1. gaseous Mo(O)HCl⁻, doublet, anion of: chlorohydridooxomolybdenum: PBE0-D3(BJ)//ωB97X-D3(BJ) quartet-state electronic energy with respect to the doublet state 0.05 eV
2. Al3Ni (space group Pnma), Al vacancy, the 8d Al site: r2SCAN relaxation volume in a 192-site supercell -4.3 Å³, shortest vacancy–Ni distance 2.48 Å
3. amorphous TiO2 with 4.1 OH per nm², reaction Ru(tmm)(CO)3 → Ru(tmm)(CO)2* + CO (Ru(tmm)(CO)3 = tricarbonyl(trimethylenemethane)ruthenium) at a full inhibitor layer of acetic acid (bound by AcOH + OH* → C2H3O2* + H2O; 4.1 per nm²), 1.46 nm² cell: ωB97M-V//r²SCAN+rVV10 (remark: not checked against measurements; an unconfirmed saddle; its electronic state is in doubt; one patch of a glass that a learned potential made) transition-state level, with the zero of energy at the separated reactants 0.90 eV, Ea from the adsorbed state 1.75 eV
4. gas-phase dissociative ionization e⁻ + ZnMe(NHtBu) → ZnMe⁺ + NHtBu + 2 e⁻: ωB97M-V//ωB97X-D3(BJ) (remark: not checked against measurements) thermochemical threshold Eth(0 K) 10.63 eV